According to r²SCAN + spin-orbit coupling, Fe2CoNi8 (C2/m) has a magnetocrystalline anisotropy energy per unit volume of 0.18 MJ/m³, a magnetic anisotropy energy (MAE) of 0.012 meV per magnetic atom, a magnetic anisotropy field H_K of 0.35 T, a κ (magnetic hardness) of 0.36 and a BH_max limit of 264 kJ/m³.

At the r2SCAN level, the strontium platinum scandium oxide Sr2PtScO6 (No. 225) shows a T_Curie of 32 K, a magnetic transition temperature from mean-field theory (MFT) of 78 K and a Curie–Weiss temperature of 78 K.

According to r2SCAN, the terbium iridium silicide TbIrSi3 (No. 107) has a principal component of the electric field gradient at the iridium site of -9.76 ×10²¹ V/m², an asymmetry parameter η of the Ir EFG tensor of 0.00, a magnitude of C_Q(Ir) of 193 MHz and a highest Ir NQR frequency of 96.3 MHz.

According to r2SCAN, CdS2O7 (P21/c) (at 300 K) has a frequency at 50% cumulative lattice thermal conductivity of 35 cm^-1 and a frequency at 90% cumulative lattice thermal conductivity of 125 cm^-1.

At the r²SCAN+rVV10 level, SnS2 on PbI2 shows a dipole-induced potential step at the interface of 0.061 eV.

At the r2SCAN level, SrIr2Zn (R-3m) shows a principal component of the electric field gradient at the iridium site of 12.5 ×10²¹ V/m² and an asymmetry parameter η of the Ir EFG tensor of 0.00.

According to r2SCAN, the yttrium zinc germanide Y4ZnGe3 (No. 25) has a magnetization M of 0.00 μ_B/atom.

At the HSE06 + spin-orbit coupling level, CB electrons in S3Sb4 (No. 166) shows a max. power factor/τ (T = 300 K) of 17 ×10¹⁰ W/(m K² s), a max. power factor/τ (T = 600 K) of 28 ×10¹⁰ W/(m K² s) and a max. power factor/τ (T = 900 K) of 34 ×10¹⁰ W/(m K² s).

At the GW (G₀W₀@HSE06) level, the silver beryllium tin telluride Ag2BeSnTe4 (No. 121) shows a calculated band gap of 0.56 eV.

At the r²SCAN+U level, the lanthanum vanadium oxide LaVO3 (No. 14) shows a 11 component of the elastic stiffness tensor in Voigt notation of 328 GPa, a 12 component of the elastic stiffness tensor in Voigt notation of 124 GPa, a 13 component of the elastic stiffness tensor in Voigt notation of 101 GPa, a 22 component of the elastic stiffness tensor in Voigt notation of 300 GPa, a 23 component of the elastic stiffness tensor in Voigt notation of 144 GPa and a 33 component of the elastic stiffness tensor in Voigt notation of 243 GPa.

At the r²SCAN with HSE06 band edges level, H_i in Hg2P2O7·2H2O (No. 2) (in equilibrium with the phases into which the crystal would decompose) shows a formation energy (charge +1, Fermi level at VBM) of -1.36 eV and a formation energy (charge 0, Fermi level at VBM) of 1.57 eV.

At the r²SCAN with HSE06 band edges level, W_Nb in monoclinic AlNbO4 shows a full width at half maximum of the emission band at room temperature for hole capture at charge 0 of 0.70 eV.

At the r²SCAN+rVV10 level, a film of TaAs (001) on Nb5Te4 (110) (remark: the work of separation and contact potential missed their lab checks) shows a work of separation W_sep of 0.59 J/m², a closest atomic contact across the interface of 2.88 Å and a contact potential difference of 0.27 eV.

According to r²SCAN with HSE06 band edges, Zr on Hf's site in HfZrO4 (P-1) (in the growth that favours it most) (remark: further charges may be stable) has a formation energy with the Fermi level at midgap of 0.00 eV.

According to r2SCAN, the strontium magnesium tantalum oxide Sr2MgTaO6 (No. 225) has a T_Curie of 119 K.

According to r2SCAN, the Mössbauer signal from 197Au nuclei in Co-Pd-Au compound Co2Pd9Au (No. 123) has a QS(Au) of 0.23 mm/s, a principal component of the electric field gradient at the gold site of 2.21 ×10²¹ V/m² and an asymmetry parameter η of the Au EFG tensor of 0.00.

According to HSE06, the calcium copper fluoride CaCuF6 (No. 166) has a calculated band gap of 0.14 eV.

At the HSE06 level, the rubidium potassium cerium selenide Rb4KCe3Se8 (No. 166) shows a maximum absolute site-projected moment within Ce spheres of 1.00 μB.

At the r²SCAN+rVV10 level, Ba2MgPd (R3m) shows a Drude plasma energy ħΩ_p of 2.18 eV, an RMS Fermi velocity of 4.23 ×10⁵ m/s, a product of resistivity and mean free path of 46.4 ×10⁻¹⁶ Ω m², a lowest free-carrier plasma energy of 1.21 eV, a maximum plasma frequency of 2.53 eV and a ρ × λ (best axis) of 35.9 ×10⁻¹⁶ Ω m².

At the r²SCAN+rVV10 level, CdHg2STe2 (No. 36) shows a root mean square displacement (RMSD) of Hg along the crystallographic a axis at 298 K of 0.188 Å, a root mean square displacement (RMSD) of Hg along the crystallographic b axis at 298 K of 0.206 Å, a √⟨u_c²⟩ of Hg at 298 K of 0.207 Å, a root mean square displacement (RMSD) of Cd along the crystallographic a axis at 298 K of 0.171 Å, a root mean square displacement (RMSD) of Cd along the crystallographic b axis at 298 K of 0.154 Å and a √⟨u_c²⟩ of Cd at 298 K of 0.148 Å.

At the r²SCAN with HSE06 band edges level, Cu on Zn's site in smithsonite (ZnCO3) (R-3c) (in the growth that favours it most) shows a formation energy (charge 0, Fermi level at VBM) of 0.20 eV.

According to r²SCAN shifted to the HSE06 gap, Ag2CdF6 (P-1) has a lowest photon energy with direct absorption coefficient α_dir ≥ 1 μm⁻¹ of 2.94 eV, a calculated absorption edge offset above E_g of 0.08 eV, a lowest photon energy with direct absorption coefficient α_dir ≥ 10 μm⁻¹ of 2.96 eV, a 589 nm absorption coefficient due to k-conserving transitions of 0.00 per μm and an ideal solar conversion efficiency of a 0.5 micron thick PV cell without phonon-assisted absorption of 5.2 %.

According to r2SCAN, Na3Y(CO3)3 (Ama2) has a 1D u_rms(Na) at 0 K of 0.066 Å, a 1D u_rms(Y) at 0 K of 0.036 Å, a 1D u_rms(C) at 0 K of 0.053 Å and a 1D u_rms(O) at 0 K of 0.065 Å.

At the r²SCAN+rVV10 level, the Mössbauer signal from 197Au nuclei in barium lanthanum gold telluride BaLaAuTe3 (No. 62) shows a QS(Au) of 4.60 mm/s, a principal component of the electric field gradient at the gold site of 43.2 ×10²¹ V/m² and an asymmetry parameter η of the Au EFG tensor of 0.12.